| formula | system | theory | remark | gallium-71 quadrupolar coupling C_Q [MHz] |
|---|---|---|---|---|
| amorphous InGaZnO4 | Ga atom (bonded to 4 O; 3.47 Å from the defect) at an O vacancy holding one H (charge +1; as H on metal; the missing O was bonded to 3 In and 1 Ga; nearest metals In at 2.2 Å, Ga at 2.3 Å, In at 2.3 Å, In at 2.7 Å and Ga at 3.6 Å) | HSE06 on r2SCAN geometries | such values missed their lab check; a learned potential made the glass | 6.5 |